Computed values

Task: estimate the scalar-relativistic MP2 result for a free pair of neutral nitrogen and bromine atoms (pair energy minus the sum of the isolated-atom energies, lowest state found) (remark: not checked against measurements; less sure, as one determinant describes the pair poorly).
Answer: interaction potential at an internuclear distance of 0.3 Å 2067.4 eV and interaction potential at an internuclear distance of 0.35 Å 1414.0 eV

Q: What does HSE06 on r2SCAN+rVV10 geometries give for (Zn, Nb) co-doped SrTiO3 perovskite (1 Zn and 2 Nb on Ti sites per 8 f.u.) (lowest-energy configuration found, zero stress, space group P1) (remark: not checked against measurements; functionals give different space groups)?
A: The computed band gap Eg is 3.02 eV.

Task: estimate the RPBE-D3(0) on r2SCAN+rVV10 geometries result for one Ne atom on free-standing monolayer 1H-MoS2 with one S vacancy in the upper face (remark: r2SCAN+rVV10 missed its lab check on the few such cases measured).
Answer: adsorption energy (in its physisorption well on the upper side, negative if bound) -0.053 eV

Task: estimate the rev-vdW-DF2 result for the RhH(CO)2 adsorbate on Rh(111) (remark: this method missed its lab check).
Answer: formation energy w.r.t. Rh(s) + CH4(g) + H2O(g) + H2(g) 2.15 eV

Q: What does LAK on r2SCAN geometries give for an O atom (bonded to 4 In at 2.15 to 2.31 Å) (the higher in coupling of 2 such) in amorphous In-Zn mixed oxide with a molar In-to-Zn ratio of 5:1 (quenched structure 1, no defects) (remark: such values missed their lab check; a learned potential made the glass)?
A: The ¹⁷O quadrupolar coupling constant C_Q is 2.63 MHz.

Q: What does r2SCAN+SOC + Boltzmann transport with a constant mean free path give for Rh6Sn5B2 (space group P-62m) (r2SCAN structure) (remark: the same calculation in r2SCAN missed its lab check)?
A: The 295 K Hall concentration (unsigned, from the mean Hall coefficient) is 2.20 ×10²² cm⁻³ and the Hall mobility at 295 K divided by the mean free path in nm is 1.17 cm2/V·s.

Q: What does transition-state theory on PBEsol with r2SCAN+rVV10's prefactor give for isolated Mo_ad on Ir(111) (biaxial tension, ε = 1.5%) (remark: not checked against measurements)?
A: The hopping rate per path in the easiest direction at 25 °C is 120 s⁻¹, the hopping rate per path in the easiest direction at 100 °C is 15000 s⁻¹, the hopping rate per path in the easiest direction at 250 °C is 3.9e+06 s⁻¹ and the hopping rate per path in the easiest direction at 400 °C is 8.3e+07 s⁻¹.

Task: estimate the transition-state theory on r2SCAN+rVV10 result for one Xe atom in low-density amorphous SiO2 (single-cell bottleneck in a ring containing 10 silicon and 10 oxygen atoms, center-to-nearest-atom distance 2.04 Å in the pristine glass, closest approach 2.93 Å between Xe and O) (remark: not checked against measurements; the glass is a bond-switching model; may hold only below about 10^4 Pa; uncertain by an order of magnitude or more; a real film may be far more permeable).
Answer: decimal logarithm of the permeability P (mol m⁻¹ s⁻¹ Pa⁻¹) of that simulation cell in the dilute-gas limit at 25 °C -41.6

Task: estimate the transition-state theory with Eckart tunneling on ωB97M-V//ωB97X-D3(BJ) result for the gas-phase silylation BBr3 + Si2H6 → BBr2SiH3 + SiH3Br (remark: not checked against measurements).
Answer: log10 k_HPL at 100 °C (k in cm³/molecule/s) -33.7, log10 k_HPL at 200 °C (k in cm³/molecule/s) -29.8, log10 k_HPL at 300 °C (k in cm³/molecule/s) -27.1 and log10 k_HPL at 400 °C (k in cm³/molecule/s) -25.3

Task: estimate the optB88-vdW//r2SCAN+rVV10 result for trimethoxy(propyl)silane adsorbed on bare Mo(110) (1.12 nm² cell) (remark: not checked against measurements; the adsorbed molecule has a nearly broken bond).
Answer: E_ads of the molecule (negative = bound) -1.78 eV

Task: estimate the LAK on r2SCAN geometries result for an O atom (bonded to 2 In and 2 Ga; 2.59 Å from the defect) at an O vacancy holding two H (charge 0; as two H on metals; the missing O was bonded to 3 In and 1 Zn; nearest metals Zn at 1.9 Å, In at 2.2 Å, In at 2.2 Å, In at 2.3 Å and Zn at 3.0 Å) in amorphous InGaZnO4 (remark: such values missed their lab check; a learned potential made the glass; the sign means little, as η is near 1).
Answer: ¹⁷O quadrupolar coupling constant C_Q 2.30 MHz

Q: What does rev-vdW-DF2//r2SCAN+rVV10 give for the reaction HfI4 → HfI3* + I* at a full inhibitor layer of bis(dimethylamino)dimethylsilane (bound by SiMe2(NMe2)2 → SiC4H12N* + C2H6N*; 1.3 per nm²), less one molecule per cell, on bare W(110) (1.48 nm² cell) (remark: not checked against measurements)?
A: The ΔE‡ relative to the separated reactants is -4.12 eV, the inhibitor-induced shift in transition-state energy (inhibited minus uninhibited surface, each at its best site) is 0.59 eV and the adsorbed-product state energy with respect to the isolated reactants is -4.31 eV.

Q: What does rev-vdW-DF2 give for CH3C(CH3)N/NiSi(010) (Ni/Si-terminated, axis convention b < a < c)?
A: The q_ads (Bader) is -0.85 e, the adsorbate-induced work function change, one adsorbate per 1.16 nm² is -1.07 eV and the highest harmonic vibrational frequency of the adsorbate is 3027 cm^-1.

Task: estimate the RPBE//rev-vdW-DF2 result for the splitting of adsorbed TiI into titanium and iodine adatoms on the aluminum-terminated (110) face of gamma-phase TiAl (remark: may include the slab's own magnetism; the top lies below the separated reactants or products).
Answer: Ea from the adsorbed reactant 0.85 eV

Task: estimate the scalar-relativistic Hartree-Fock result for a free pair of neutral strontium and molybdenum atoms (spin treatment: unrestricted, state: lowest found) (remark: unlike r2SCAN's).
Answer: net number of unpaired electrons at 0.3 Å 2, net number of unpaired electrons at 1 Å 0.00, net number of unpaired electrons at 1.4 Å 2, net number of unpaired electrons at 1.5 Å 2, net number of unpaired electrons at 1.6 Å 2 and net number of unpaired electrons at 1.8 Å 4

Q: What does LDA on PBEsol geometries give for randomly placed Al vacancies in RhAl (space group Pm-3m) (6.1 per 100 lattice sites, or 12% of the Al sites)?
A: The density of states at the Fermi level is 0.25 states/(eV atom).